GGA-PBEsol gives Sb_Cd in CdInAlO₄ (cadmium indium aluminum oxide) (Imma) (1 in 4) (remark: doubtful) an energy of substitution of 1.54 eV.